First-principles data

## Na$_2$PbMnCl$_6$ (space group R3), $\mathrm{Br_{Cl}}$ (site 1 of 2), 1 out of 24
r2SCAN+rVV10 results
total magnetization of the cell: 20 Bohr magnetons
maximum local spin moment: 4.567 Bohr magnetons

## YScN$_2$ (space group C2), $\mathrm{S_{N}}$ (site 1 of 3), 1 out of 24
SCAN+rVV10 results
remark: doubtful: it includes the strain energy of another functional's geometry
ΔE$_{sub}$: 0.28 eV

## Sr$_3$MnN$_3$ (space group P6$_3$/m), (0001) surface, 7.8 Å slab
PBEsol+DMFT results
maximum long-time d-shell magnetic moment in the paramagnetic phase: 2.002 Bohr magnetons
largest unscreened (instantaneous) d-shell local moment: 2.464 Bohr magnetons

## potassium hexafluorophosphate (KPF$_6$) (space group R$\bar{3}$)
HSE06 results
remark: doubtful
calculated VBM–CBM gap: 9.74 eV

## MgRu2Ge2 (space group P4/mbm), Pt substituting for Ru, 1 in 12
HSE06 results
near-Fermi-level density of states (DOS, window half-width ≈ 0.4 eV): 0.261 states/eV per atom

## YSc$_2$RhAl$_3$Si$_2$ (space group Amm2), $\mathrm{Va_{Rh}}^{×}$, 36-atom simulation cell, with respect to the elemental phases
PBEsol results
E$_f$: 3.51 eV

## K2MgZrS4 (space group P2/m)
PBEsol results
Debye characteristic temperature from elastic data: 371.9 K

## Nb2V3Al (space group R-3m)
r²SCAN results
lattice parameter along the a axis: 4.909 Å
c: 13.13 Å
theoretical density: 6.647 g cm⁻³
average nearest-neighbor distance: 2.624 Å
average nearest-neighbor distance around V (CN = 6): 2.505 Å

## layered perovskite distrontium ruthenate, $\mathrm{Cl_{O}}$ (next to 1 Ru), 1 out of 20
HSE06 results
ΔE$_{sub}$: 0.77 eV

## RuAl$_6$Si$_2$ (space group P31m), $\mathrm{Va_{Si}}^{×}$, 27-atom simulation cell, with respect to the elemental phases
MACE-MPA-0 (machine-learned potential) results
E$_f$: 0.89 eV

## ZrTiO4 (space group C2/m), (001) surface, 21.7 Å film
WC results
CBM depth below vacuum: 3.83 eV

## MgZrNi$_2$Bi$_2$ (space group I$\bar{4}$2d), (110) surface, 8.7 Å slab
HSE12s results
calculated VBM–CBM gap: 0.28 eV